triclinic ordered AgInSe0.5S0.5Te (P1, No. 1) by MS-PBEl → calculated band gap 0.27 eV
rhombohedral ordered Hg0.4Zn0.6S0.4Se0.6 (R3m, No. 160) by TASK → calculated band gap 0.84 eV
tetragonal YScV2O8 (I-4m2, No. 119) by GGA-PBEsol → calculated band gap 2.71 eV
trigonal MgHg2Zn3S6 (P3m1, No. 156), 2 GPa by HSE → calculated band gap 1.91 eV
cubic Ni4Al3Ge (Im-3m, No. 229) by HSE → calculated band gap 0.00 eV
monoclinic HgPtCl6 (C2/m, No. 12), under uniaxial strain of -1.5% in the [001] direction by HSE06+D3 → calculated band gap 2.57 eV
trigonal TiMo3CN3 (P3m1, No. 156) by rev-vdW-DF2 → calculated band gap 0.00 eV
GdCuO2 (P63/mmc) by LDA+U → calculated band gap 2.42 eV
tetragonal GaAl6As7 (I-4m2, No. 119) by HSE → calculated band gap 2.09 eV
fcc Ir (Fm-3m), -2.25% uniaxial strain along [111] by r2SCAN+D3(BJ) → calculated band gap 0.00 eV [observed: unstrained Ir (fcc, Fm-3m): band gap 0 eV (a metal, no gap)]
tetragonal ZnWO4 (I4_1/a, No. 88) by DFT-LDA → calculated band gap 1.85 eV
V4Se5S3 (Cm) by HSE06+D3(BJ) (remark: doubtful: the cell isn't fully relaxed) → calculated band gap 0.00 eV
monoclinic CsRb2Ir3S6 (Cm, No. 8), biaxially strained by -1% in the (001) plane by DD-RSH-CAM → calculated band gap 2.74 eV
orthorhombic B3N2P (C222, No. 21) by LAK → calculated band gap 2.05 eV
cubic ScIrRh6 (Fm-3m, No. 225) by GGA-PBEsol → calculated band gap 0.00 eV
Cs2Na2Mg4SbAs3 (I4mm), -2.4% biaxial strain in the (001) plane by GGA-PBEsol → calculated band gap 0.85 eV